Computed values

reactant complex of the gas-phase ligand exchange Cu(iPr-amd) + SiH3N(CH3)2 → Cu(N(CH3)2) + SiH3N(C(CH3)(NCH(CH3)2))(CH(CH3)2), singlet; iPr-amd: N,N'-diisopropylacetamidinate | ωB97M-V//ωB97X-D3(BJ) (remark: not checked against measurements) | relative enthalpy ΔH at 298 K (isolated reactants taken as zero): -115.7 kJ/mol